Simulation summary

| Crystal | System | Theory | Remark | Result |
|---|---|---|---|---|
| beta-silicon nitride | Se dopant on a N site (Se$_\text{N}$), in its lowest form at each charge | r²SCAN | a doubtful state; not checked against measurements | relaxation volume for q = -1, E$_F$ at the VBM 13.4 Å³; relaxation volume (charge state -1, electron reservoir at the CBM) 11.1 Å³; dE_f/dε_∥ ((001) biaxial strain, tension positive, charge state -1, E$_F$ = E$_{VBM}$) -481 meV/%; rate of change of the formation energy with uniaxial-stress tensile strain along [100], q = -1, Fermi energy at the valence band edge, lowest value over orientations -205 meV/%; upper limit over orientations of the formation energy vs. tensile strain slope, uniaxial stress along [100], charge -1, Fermi energy at the valence band edge -81 meV/% |
| rock-salt magnesia | interstitial B (B$_\text{i}$), in the lowest form on its migration path | r²SCAN | an unsure charge correction; not checked against measurements | relaxation volume for q = +3, E$_F$ at the VBM 17.2 Å³; relaxation volume (charge state +3, electron reservoir at the CBM) 46.6 Å³ |